Computed values

LiZnGa3As4 in P-42m by r²SCAN → electron effective mass in the lightest direction 0.06 m_e, maximum directional electron effective mass 0.06 m_e, vertical energy gap from the conduction band edge to the next band up 0.79 eV, smallest splitting between the lowest and next conduction bands near the conduction band minimum 0.70 eV, energy separation between the CBM and the opposite-spin conduction band edge 0.00 eV, smallest principal effective mass of holes 0.32 m_e
Mg13Zn7Sb4O28F4 in I-42m, (001) face by r²SCAN → E_surf 1.1 J/m²
Y4Rh3Pt9 in R-3m, interstitial B atom by r²SCAN → binding energy of an extra boron atom to the host lattice -0.33 eV, V(host + one B atom) − V(host) 15.4 Å^3, ΔM_tot of the cell on adding one B atom 0.00 Bohr magnetons
KSbTe3O12·H2O in P1 by r²SCAN → net magnetization 0.0 Bohr magnetons per atom
LaReO4(CO3) in Pca2_1 by HSE → computed bandgap 4.8 eV
NaLiAl3SbTe4 in Imm2 by r2SCAN+rVV10 → volume per atom 31 Å³ per atom
KNa3Pt4As4S8 in P1 by r2SCAN+rVV10 → density 5.43 g/cm3, decomposition energy ΔE_d (compound minus competing phases) 12 meV atom⁻¹, cohesive energy E_c 4.03 eV per atom
ordered MoGe0.5Si1.5 in P4mm by r²SCAN → net magnetization 0.0 Bohr magnetons per atom